First-principles data

- bare Cu(100), ordered monolayer of the phosphonic acid C2H7O3P (R-PO(OH)2 → RPO3H* + ½ H2, R = ethyl), 4.51 molecules per nm², 2 per cell: r2SCAN+rVV10 on rev-vdW-DF2 geometries (remark: not checked against measurements) SAM formation energy per molecule vs the unfunctionalized surface and gas-phase precursor (negative if exothermic) -2.11 eV, work function of the surface without the monolayer 4.65 eV
- bare α-Al2O3(0001), ordered monolayer of the phosphonic acid C2H7O3P (R-PO(OH)2 → RPO3H* + H*, R = ethyl, H* on a surface anion), 5.11 molecules per nm², 1 per cell: r2SCAN+rVV10 on rev-vdW-DF2 geometries (remark: not checked against measurements; protons moved, so the layer isn't quite the equation's product; includes a rearrangement of the surface) SAM formation energy per molecule vs the unfunctionalized surface and gas-phase precursor (negative if exothermic) -3.85 eV
- bare monoclinic HfO2(001), ordered monolayer of the carboxylic acid C7H6O2 (R-COOH → RCOO* + H*, R = phenyl, H* on a surface anion), 2.53 molecules per nm², 2 per cell: r2SCAN+rVV10 on rev-vdW-DF2 geometries (remark: not checked against measurements; includes a rearrangement of the surface) SAM formation energy per molecule vs the unfunctionalized surface and gas-phase precursor (negative if exothermic) -3.28 eV